Simulation summary

A Mn(Cr) center in cubic intermetallic CrCu₇ [Fm-3m] (1 out of 4) was studied in r²SCAN, where its substitution energy equals -0.6 eV.